DFT results

[PBEsol + dilute-defect thermodynamics] Al₃Zr [Pm-3m], point defect Zr_Al (remark: not checked against measurements): E_f,eff (low T, stoichiometric composition) = 0.91 eV
[r2SCAN] amorphous multicomponent oxide with In, Ga and Zn cations in a mole ratio of 2:1:2, 12 O atoms (those within 4 Å of the defect) at interstitial H (charge -1; as H on metal; nearest metals In at 1.8 Å, In at 2.0 Å, In at 3.0 Å, Ga at 3.0 Å and Zn at 3.2 Å) (remark: not checked against measurements; a learned potential made the glass; usually not the lowest form at this charge; without the cell's charged background, about 0.2 eV higher per unit of positive charge): initial-state ⟨EB(defect) − EB(no defect)⟩ for the O 1s level of the same atoms = -0.21 eV
[r2SCAN+rVV10] otherwise uncovered silicon (001) surface with 2×1 periodicity, reaction Ge2H5* → GeH2* + GeH3* (decomposition of an adsorbed fragment; the group's GeH3 moves to a surface Si atom that is two bonds from its site, and its Ge atom bonds to a surface Si atom that is three or more bonds from its site) at the two atoms of one dimer (Si-Ge2H5 and Si-H), periodic surface cell, 2.36 nm² (remark: other bonds change too; the path was followed in a higher electronic state; the surface rearranged as it relaxed): zero-point correction to the activation barrier, from the start of the path = -0.02 eV
[DD-PBE0 on HSE06 geometries] alpha-quartz SiO₂ [P3₂21], (V_Si–F_O) defect complex, charge -2, spin 1/2, about C1 symmetry, nucleus: Si with 4 O at 1.58 to 1.66 Å, 3.54 Å from the atom with the most spin (remark: HSE06, which gave the structure, may spread the hole too far; the isotropic part lacks core polarization): ²⁹Si Fermi contact term = -5.32 MHz, ²⁹Si anisotropic hyperfine parameter b (with A∥ = a + 2b) = -3.53 MHz
[r2SCAN + T-matrix and Boltzmann transport] ZnO, point defect Ta_Zn, q = +3, n_def = 1 × 10²⁰ cm⁻³, no scattering by free carriers (remark: this method missed its lab check on dopants that give free carriers): average inverse relaxation time for phonon-defect scattering at 1.5 THz (mass term only) = 6.9 ns⁻¹, average inverse relaxation time for phonon-defect scattering at 2 THz (mass term only) = 57 ns⁻¹, average inverse relaxation time for phonon-defect scattering at 3 THz (mass term only) = 29 ns⁻¹, average inverse relaxation time for phonon-defect scattering at 4 THz (mass term only) = 25 ns⁻¹
[r2SCAN+rVV10] methyl-terminated OSG (SiCOH) with Me/Si ≈ 0.67 (Si₂₇C₁₈O₄₅H₅₄ cell), reaction Si-CH3 + H2S → Si-SH + CH4 of one molecule with one Si-CH3 bond, at a typical Si–C linkage of 1.83 Å, target Si bonded to 3 O and 1 C, leaving C to 3 H and 1 Si, with Si–C–X angles of 109°, 110° and 113° (remark: the glass is a bond-switching model): ZPE(pre-reaction complex) − ZPE(free molecule) − ZPE(empty glass) = 0.06 eV, zero-point energy correction to the energy of reaction (from the gas-phase molecule and the empty glass, with the by-product released as free gas) = 0.08 eV
[optB88-vdW//rev-vdW-DF2] CHC adlayer on the Al/Rh-terminated RhAl(110) surface, cell cross-section 1.01 nm^2 (remark: not checked against measurements): integral formation energy per adsorbate at 1.0 nm⁻², CH₄(g)/H₂(g) references = 3.10 eV, integral formation energy per adsorbate at 2.0 nm⁻², CH₄(g)/H₂(g) references = 3.12 eV, integral formation energy per adsorbate at 4.0 nm⁻², CH₄(g)/H₂(g) references = 3.11 eV, integral formation energy per adsorbate at 4.9 nm⁻², CH₄(g)/H₂(g) references = 3.31 eV, integral formation energy per adsorbate at 5.9 nm⁻², CH₄(g)/H₂(g) references = 3.48 eV, integral formation energy per adsorbate at 7.9 nm⁻², CH₄(g)/H₂(g) references = 3.82 eV
[r2SCAN+rVV10] tetragonal (P42/nmc) Hf0.5Zr0.5O2 with La on 6.25% of the cation sites, compensating vacancies on 1.56% of the O sites and uncompensated vacancies on 3.12% of the O sites, stress-free, one quasi-random Hf15Zr15La2O61 cell (remark: not checked against measurements; the tetragonal cell is distorted, and is tetragonal only on average): average ion-clamped dielectric constant ε∞ = 5.29
[RPBE//rev-vdW-DF2] CH₃CH(CH₃)CH₂C(CH₃)CH₃/Ru(0001) adsorption system (remark: the same calculation in rev-vdW-DF2 missed its lab check): formation energy (reference species: CH₄(g), H₂(g)) = 6.52 eV
[ωB97M-V//ωB97X-D3(BJ)] the gas-phase ion-pair formation e⁻ + GeCl2(NH2) → GeCl(NH2)⁺ + Cl⁻ + e⁻ (remark: not checked against measurements): 0 K thermochemical limit for the reaction = 7.81 eV
[r2SCAN on r2SCAN+rVV10 geometries] bare RuAl(110), Al atom (bonded to C and 2 Cl, and to 2 Ru and Al of the surface) of intact adsorbed AlMeCl2, coverage 1.00 per nm² (remark: at best metastable, as a reacted form is lower): Al Bader charge (ground state) = 2.10 e, atoms-in-molecules (AIM) charge on Al with the core vacancy present and its charge counted = 1.54 e, adsorbate's uptake of Bader electrons in response to core ionisation (overstates the charge transfer) = 1.21
[rev-vdW-DF2] cyclo[CH2CH2CH2CHCH] adsorbed on Si-terminated TaSi2(10-12): ΔZPE_ads = 0.02 eV, total net Bader charge summed over the adsorbate atoms = -1.23 e, ΔΦ_ads at an area of 1.53 nm² per adsorbate = -0.46 eV, highest harmonic vibrational frequency of the adsorbate = 3009 cm-1
[r2SCAN on r2SCAN+rVV10 geometries] the 180° domain wall on (10-10) in wurtzite Zn0.750Mg0.250O, the zigzag inversion boundary IDB*, one random arrangement of 216 sites (remark: not checked against measurements): domain wall formation energy per unit area = 158 mJ/m², average Peierls-type barrier for one-step motion of a flat domain wall = 216 mJ/m²
[ωB97X-D3(BJ)] gaseous Si(iPr)Cl2, name: dichloro(isopropyl)silicon: Hirshfeld charge on Si = 0.28 e, sum of Hirshfeld atomic charges over the isopropyl group = -0.02 e, Hirshfeld net atomic charge on each chlorine = -0.13 e, unpaired spin population on silicon from Hirshfeld analysis = 0.69, Hirshfeld spin population on the isopropyl ligand = 0.12, Hirshfeld spin population per Cl atom = 0.10
[r2SCAN+rVV10] clean Ir(111), Cl atom (bonded to 3 Ir of the surface; one of 2 alike) of reacted Cl2 (split into 2 × Cl (on Ir)), surface coverage 0.98 nm⁻² (remark: other products may be lower): shortest Cl–Ir bond length to the surface = 2.48 Å, Cl-Ir bond length to surface (max) = 2.49 Å, z coordinate relative to the highest non-hydrogen atom of the slab without adsorbate = 1.9 Å
[RPBE//rev-vdW-DF2] the reaction Al(CH3)Br* → AlBr* + CH3* on Mo(321) (remark: further bonds break past the saddle): ETS − EIS, with the adsorbed reactant as initial state = 0.05 eV